Simulation summary

1. Na$_{x}$Ag$_{1-x}$TaO$_{3}$ (x = 0.5)/KTa$_{x}$Sb$_{1-x}$O$_{3}$ (x = 0.75) heterojunction on KTaO$_{3}$(001): a dielectric-dependent hybrid with spin–orbit coupling VBO (Na$_{0.5}$Ag$_{0.5}$TaO$_{3}$ − KTa$_{0.75}$Sb$_{0.25}$O$_{3}$) 0.615 eV, calculated band gap of Na$_{0.5}$Ag$_{0.5}$TaO$_{3}$ 3.525 eV, calculated band gap of KTa$_{0.75}$Sb$_{0.25}$O$_{3}$ 4.103 eV
2. SrZrO$_{3}$/Ca$_{x}$Pb$_{1-x}$HfO$_{3}$ (x = 0.5) heterojunction on SrZrO$_{3}$(001): a dielectric-dependent hybrid with spin–orbit coupling VBO (SrZrO$_{3}$ − Ca$_{0.5}$Pb$_{0.5}$HfO$_{3}$) -1.380 eV, calculated band gap of SrZrO$_{3}$ 5.925 eV, calculated band gap of Ca$_{0.5}$Pb$_{0.5}$HfO$_{3}$ 4.421 eV
3. SrTiO$_{3}$/PbHf$_{x}$Ti$_{1-x}$O$_{3}$ (x = 0.5) heterojunction on SrTiO$_{3}$(001): a dielectric-dependent hybrid with spin–orbit coupling VBO (SrTiO$_{3}$ − PbHf$_{0.5}$Ti$_{0.5}$O$_{3}$) -0.888 eV, calculated band gap of SrTiO$_{3}$ 3.447 eV, calculated band gap of PbHf$_{0.5}$Ti$_{0.5}$O$_{3}$ 3.064 eV
4. β-(Al$_{x}$Ga$_{1-x}$)$_{2}$O$_{3}$ (x = 0.75)/β-Al$_{0.25}$In$_{0.25}$Ga$_{1.5}$O$_{3}$ heterojunction on β-Al$_{0.5}$Ga$_{1.5}$O$_{3}$(010): a dielectric-dependent hybrid with spin–orbit coupling (remark: this method failed a lab check: barrier for holes) VBO (β-Al$_{1.5}$Ga$_{0.5}$O$_{3}$ − β-Al$_{0.25}$In$_{0.25}$Ga$_{1.5}$O$_{3}$) -0.161 eV
5. LaAl$_{x}$Sc$_{1-x}$O$_{3}$ (x = 0.25)/BiScO$_{3}$ heterojunction on BiScO$_{3}$(001): a dielectric-dependent hybrid with spin–orbit coupling VBO (LaAl$_{0.25}$Sc$_{0.75}$O$_{3}$ − BiScO$_{3}$) -0.862 eV, calculated band gap of LaAl$_{0.25}$Sc$_{0.75}$O$_{3}$ 6.250 eV, calculated band gap of BiScO$_{3}$ 3.488 eV
6. GaAs$_{1-x}$P$_{x}$ (x = 0.125)/MgS$_{1-x}$Te$_{x}$ (x = 0.0625) heterojunction on Ge(110): HSE06 with spin–orbit coupling VBO (GaAs$_{0.875}$P$_{0.125}$ − MgS$_{0.9375}$Te$_{0.0625}$) 1.797 eV, calculated band gap of GaAs$_{0.875}$P$_{0.125}$ 1.388 eV, calculated band gap of MgS$_{0.9375}$Te$_{0.0625}$ 3.636 eV
7. β-Al$_{0.25}$In$_{0.25}$Ga$_{1.5}$O$_{3}$/β-Al$_{1.5}$In$_{0.25}$Ga$_{0.25}$O$_{3}$ heterojunction on β-Ga$_{2}$O$_{3}$(001): a dielectric-dependent hybrid with spin–orbit coupling (remark: this method failed a lab check: barrier for holes) VBO (β-Al$_{0.25}$In$_{0.25}$Ga$_{1.5}$O$_{3}$ − β-Al$_{1.5}$In$_{0.25}$Ga$_{0.25}$O$_{3}$) 0.314 eV
8. Mg$_{x}$Zn$_{1-x}$O (x = 0.1875)/ZnO heterojunction on Mg$_{0.1875}$Zn$_{0.8125}$O(10−10): HSE06 with spin–orbit coupling (remark: this method failed a lab check: barrier for holes) VBO (Mg$_{0.1875}$Zn$_{0.8125}$O − ZnO) -0.142 eV
9. LaGa$_{x}$Sc$_{1-x}$O$_{3}$ (x = 0.25)/SrTiO$_{3}$ heterojunction on SrTiO$_{3}$(001): a dielectric-dependent hybrid with spin–orbit coupling VBO (LaGa$_{0.25}$Sc$_{0.75}$O$_{3}$ − SrTiO$_{3}$) -0.194 eV, calculated band gap of LaGa$_{0.25}$Sc$_{0.75}$O$_{3}$ 6.405 eV, calculated band gap of SrTiO$_{3}$ 3.447 eV
10. NaTaO$_{3}$/La$_{x}$Bi$_{1-x}$AlO$_{3}$ (x = 0.5) heterojunction on La$_{0.5}$Bi$_{0.5}$AlO$_{3}$(001): a dielectric-dependent hybrid with spin–orbit coupling VBO (NaTaO$_{3}$ − La$_{0.5}$Bi$_{0.5}$AlO$_{3}$) -0.541 eV, calculated band gap of NaTaO$_{3}$ 4.473 eV, calculated band gap of La$_{0.5}$Bi$_{0.5}$AlO$_{3}$ 4.173 eV
11. K$_{0.5}$Na$_{0.5}$Nb$_{0.5}$Sb$_{0.5}$O$_{3}$/PbHf$_{x}$Ti$_{1-x}$O$_{3}$ (x = 0.5) heterojunction on K$_{0.5}$Na$_{0.5}$Nb$_{0.5}$Sb$_{0.5}$O$_{3}$(001): a dielectric-dependent hybrid with spin–orbit coupling VBO (K$_{0.5}$Na$_{0.5}$Nb$_{0.5}$Sb$_{0.5}$O$_{3}$ − PbHf$_{0.5}$Ti$_{0.5}$O$_{3}$) -1.456 eV, calculated band gap of K$_{0.5}$Na$_{0.5}$Nb$_{0.5}$Sb$_{0.5}$O$_{3}$ 4.924 eV, calculated band gap of PbHf$_{0.5}$Ti$_{0.5}$O$_{3}$ 3.137 eV
12. BiSc0.75Lu0.25O3/PbSnO3 on BiSc0.75Lu0.25O3(001): a dielectric-dependent hybrid with spin–orbit coupling VBO (BiSc$_{0.75}$Lu$_{0.25}$O$_{3}$ − PbSnO$_{3}$) 0.066 eV, calculated band gap of BiSc$_{0.75}$Lu$_{0.25}$O$_{3}$ 3.523 eV, calculated band gap of PbSnO$_{3}$ 2.999 eV
13. Al0.25Ga0.75N/In0.0625Ga0.9375N on Al0.75Ga0.25N(0001): HSE06 with spin–orbit coupling (remark: this method failed a lab check: barrier for holes) VBO (Al$_{0.25}$Ga$_{0.75}$N − In$_{0.0625}$Ga$_{0.9375}$N) -0.318 eV
14. Ba$_{x}$Ca$_{1-x}$ZrO$_{3}$ (x = 0.5)/BiYO$_{3}$ heterojunction on Ba$_{0.5}$Ca$_{0.5}$ZrO$_{3}$(001): a dielectric-dependent hybrid with spin–orbit coupling VBO (Ba$_{0.5}$Ca$_{0.5}$ZrO$_{3}$ − BiYO$_{3}$) -1.507 eV, calculated band gap of Ba$_{0.5}$Ca$_{0.5}$ZrO$_{3}$ 5.555 eV, calculated band gap of BiYO$_{3}$ 3.593 eV
15. β-Al$_{x}$In$_{1-x}$GaO$_{3}$ (x = 0.75)/β-(Al$_{x}$Ga$_{1-x}$)$_{2}$O$_{3}$ (x = 0.25) heterojunction on β-Al$_{0.75}$Ga$_{1.25}$O$_{3}$(001): a dielectric-dependent hybrid with spin–orbit coupling (remark: this method failed a lab check: barrier for holes) VBO (β-Al$_{0.75}$In$_{0.25}$GaO$_{3}$ − β-Al$_{0.5}$Ga$_{1.5}$O$_{3}$) -0.016 eV
16. β-(In$_{x}$Ga$_{1-x}$)$_{2}$O$_{3}$ (x = 0.125)/β-Ga$_{2}$O$_{3}$ heterojunction on β-Ga$_{2}$O$_{3}$(010): a dielectric-dependent hybrid with spin–orbit coupling (remark: this method failed a lab check: barrier for holes) VBO (β-In$_{0.25}$Ga$_{1.75}$O$_{3}$ − β-Ga$_{2}$O$_{3}$) -0.043 eV
17. β-Al0.75Ga1.25O3/β-Al0.25Ga1.75O3 on β-Al0.25Ga1.75O3(010): a dielectric-dependent hybrid with spin–orbit coupling (remark: this method failed a lab check: barrier for holes) VBO (β-Al$_{0.75}$Ga$_{1.25}$O$_{3}$ − β-Al$_{0.25}$Ga$_{1.75}$O$_{3}$) -0.004 eV
18. SrZr$_{x}$Ge$_{1-x}$O$_{3}$ (x = 0.25)/CaGeO$_{3}$ heterojunction on YGaO$_{3}$(001): a dielectric-dependent hybrid with spin–orbit coupling VBO (SrZr$_{0.25}$Ge$_{0.75}$O$_{3}$ − CaGeO$_{3}$) 0.035 eV, calculated band gap of SrZr$_{0.25}$Ge$_{0.75}$O$_{3}$ 5.046 eV, calculated band gap of CaGeO$_{3}$ 4.252 eV
19. GaSb/MgS$_{1-x}$Te$_{x}$ (x = 0.75) heterojunction on GaSb(110): HSE06 with spin–orbit coupling VBO (GaSb − MgS$_{0.25}$Te$_{0.75}$) 1.595 eV, calculated band gap of GaSb 0.593 eV, calculated band gap of MgS$_{0.25}$Te$_{0.75}$ 2.782 eV
20. Sr$_{x}$Pb$_{1-x}$HfO$_{3}$ (x = 0.5)/La$_{x}$Y$_{1-x}$ScO$_{3}$ (x = 0.5) heterojunction on KNbO$_{3}$(001): a dielectric-dependent hybrid with spin–orbit coupling VBO (Sr$_{0.5}$Pb$_{0.5}$HfO$_{3}$ − La$_{0.5}$Y$_{0.5}$ScO$_{3}$) 0.588 eV, calculated band gap of Sr$_{0.5}$Pb$_{0.5}$HfO$_{3}$ 3.891 eV, calculated band gap of La$_{0.5}$Y$_{0.5}$ScO$_{3}$ 6.314 eV
21. ZnO/Mg$_{x}$Zn$_{1-x}$O (x = 0.125) heterojunction on GaN(0001): HSE06 with spin–orbit coupling (remark: this method failed a lab check: barrier for holes) VBO (ZnO − Mg$_{0.125}$Zn$_{0.875}$O) 0.102 eV
22. NaTaO$_{3}$/PbSnO$_{3}$ heterojunction on GdScO$_{3}$(001): a dielectric-dependent hybrid with spin–orbit coupling VBO (NaTaO$_{3}$ − PbSnO$_{3}$) -0.661 eV, calculated band gap of NaTaO$_{3}$ 4.162 eV, calculated band gap of PbSnO$_{3}$ 3.220 eV
23. LaAl$_{x}$In$_{1-x}$O$_{3}$ (x = 0.75)/Ba$_{x}$Sr$_{1-x}$TiO$_{3}$ (x = 0.5) heterojunction on Ba$_{0.5}$Sr$_{0.5}$TiO$_{3}$(001): a dielectric-dependent hybrid with spin–orbit coupling VBO (LaAl$_{0.75}$In$_{0.25}$O$_{3}$ − Ba$_{0.5}$Sr$_{0.5}$TiO$_{3}$) -0.282 eV, calculated band gap of LaAl$_{0.75}$In$_{0.25}$O$_{3}$ 6.275 eV, calculated band gap of Ba$_{0.5}$Sr$_{0.5}$TiO$_{3}$ 3.286 eV
24. In$_{0.1875}$Ga$_{0.8125}$P$_{0.8125}$Sb$_{0.1875}$/Hg$_{x}$Zn$_{1-x}$S (x = 0.375) heterojunction on Ge(110): HSE06 with spin–orbit coupling VBO (In$_{0.1875}$Ga$_{0.8125}$P$_{0.8125}$Sb$_{0.1875}$ − Hg$_{0.375}$Zn$_{0.625}$S) 0.939 eV, calculated band gap of In$_{0.1875}$Ga$_{0.8125}$P$_{0.8125}$Sb$_{0.1875}$ 1.671 eV, calculated band gap of Hg$_{0.375}$Zn$_{0.625}$S 1.799 eV
25. BiIn$_{x}$Y$_{1-x}$O$_{3}$ (x = 0.25)/Sr$_{x}$Pb$_{1-x}$ZrO$_{3}$ (x = 0.5) heterojunction on Sr$_{0.5}$Pb$_{0.5}$ZrO$_{3}$(001): a dielectric-dependent hybrid with spin–orbit coupling VBO (BiIn$_{0.25}$Y$_{0.75}$O$_{3}$ − Sr$_{0.5}$Pb$_{0.5}$ZrO$_{3}$) 0.017 eV, calculated band gap of BiIn$_{0.25}$Y$_{0.75}$O$_{3}$ 3.642 eV, calculated band gap of Sr$_{0.5}$Pb$_{0.5}$ZrO$_{3}$ 4.310 eV
26. β-Al$_{1.25}$In$_{0.5}$Ga$_{0.25}$O$_{3}$/β-AlGaO$_{3}$ heterojunction on β-Ga$_{2}$O$_{3}$(001): a dielectric-dependent hybrid with spin–orbit coupling (remark: this method failed a lab check: barrier for holes) VBO (β-Al$_{1.25}$In$_{0.5}$Ga$_{0.25}$O$_{3}$ − β-AlGaO$_{3}$) 0.003 eV
27. KTa$_{x}$Nb$_{1-x}$O$_{3}$ (x = 0.5)/SrSnO$_{3}$ heterojunction on SrSnO$_{3}$(001): a dielectric-dependent hybrid with spin–orbit coupling VBO (KTa$_{0.5}$Nb$_{0.5}$O$_{3}$ − SrSnO$_{3}$) 0.642 eV, calculated band gap of KTa$_{0.5}$Nb$_{0.5}$O$_{3}$ 3.181 eV, calculated band gap of SrSnO$_{3}$ 4.281 eV
28. NaTaO$_{3}$/BaTiO$_{3}$ heterojunction on SrTiO$_{3}$(001): a dielectric-dependent hybrid with spin–orbit coupling VBO (NaTaO$_{3}$ − BaTiO$_{3}$) -0.640 eV, calculated band gap of NaTaO$_{3}$ 4.452 eV, calculated band gap of BaTiO$_{3}$ 3.203 eV
29. β-Al$_{1.25}$In$_{0.5}$Ga$_{0.25}$O$_{3}$/β-(Al$_{x}$Ga$_{1-x}$)$_{2}$O$_{3}$ (x = 0.25) heterojunction on β-Al$_{1.25}$In$_{0.5}$Ga$_{0.25}$O$_{3}$(−201): a dielectric-dependent hybrid with spin–orbit coupling (remark: this method failed a lab check: barrier for holes) VBO (β-Al$_{1.25}$In$_{0.5}$Ga$_{0.25}$O$_{3}$ − β-Al$_{0.5}$Ga$_{1.5}$O$_{3}$) 0.039 eV
30. KSbO$_{3}$/KTa$_{x}$Sb$_{1-x}$O$_{3}$ (x = 0.5) heterojunction on SrTiO$_{3}$(001): a dielectric-dependent hybrid with spin–orbit coupling VBO (KSbO$_{3}$ − KTa$_{0.5}$Sb$_{0.5}$O$_{3}$) 0.192 eV, calculated band gap of KSbO$_{3}$ 1.436 eV, calculated band gap of KTa$_{0.5}$Sb$_{0.5}$O$_{3}$ 5.484 eV
31. BaTiO$_{3}$/NaTa$_{x}$Nb$_{1-x}$O$_{3}$ (x = 0.75) heterojunction on BaTiO$_{3}$(001): a dielectric-dependent hybrid with spin–orbit coupling VBO (BaTiO$_{3}$ − NaTa$_{0.75}$Nb$_{0.25}$O$_{3}$) 0.305 eV, calculated band gap of BaTiO$_{3}$ 3.187 eV, calculated band gap of NaTa$_{0.75}$Nb$_{0.25}$O$_{3}$ 3.656 eV
32. GaAs/Hg$_{0.125}$Zn$_{0.125}$Mg$_{0.75}$S heterojunction on GaAs(110): HSE06 with spin–orbit coupling VBO (GaAs − Hg$_{0.125}$Zn$_{0.125}$Mg$_{0.75}$S) 2.008 eV, calculated band gap of GaAs 1.304 eV, calculated band gap of Hg$_{0.125}$Zn$_{0.125}$Mg$_{0.75}$S 3.322 eV